Simulation summary

According to GGA-PBE, α-cristobalite SiO2 (space group P41212) has a cell parameter a of 5.075 Å, a lattice parameter c of 7.075 Å, a volumetric mass density of 2.190 g/cm³, an average nearest-neighbor distance of 1.636 Å and a min. internuclear distance of 1.636 Å. Experimentally, it has a = 4.97, c = 6.93 Å (α-cristobalite, 298 K) and a density of 2.3 g/cm³ (cristobalite, tetragonal).
According to revPBE, neutral antisite antimony on the phosphorus sublattice in ordered AlP0.2As0.6Sb0.2 (space group No. 160) (40-site supercell) has a computed largest energy gap near the Fermi level of 0.300 eV and a computed E_LUMO − E_HOMO of 0.300 eV.
According to PBE+D3, MgZn3Te4 (space group P-43m) has a hole conductivity effective mass (directional harmonic mean) of 0.243 m₀ and an E_mix (ref. ZnTe and MgTe, both F-43m) of 10.36 meV per atom.
According to r²SCAN+rVV10, the PdNiSi2 (100) surface (space group No. 31) (10.1 Å thick film) has an electron work function of 4.82 eV.
At the r²SCAN level, the neutral hydrogen self-interstitial in NaHS (space group No. 11) (36-site supercell) shows a maximum displacement of a host atom from its unrelaxed position of 0.362 Å.
At the MACE-MPA-0 (machine-learned potential) level, ordered SnCd0.5Zn0.5O2 (space group No. 123) shows an elastic stiffness c44 of 17.24 GPa and a largest normal-mode wavenumber at the simulation cell's Brillouin-zone center of 227.4 cm^-1.
According to GGA-PBEsol, the CuZnSe2 (11-20) surface (space group No. 160) (5.8 Å thick film) has a computed band-gap energy of 0.00 eV.
At the SevenNet-0 (machine-learned potential) level, neutral antisite zinc on the cadmium sublattice (site 1 of 3) in ordered Zn0.25Cd0.75S (space group No. 8) (pure-element reservoirs, 32-atom supercell) shows a defect formation enthalpy ΔHf of -0.26 eV.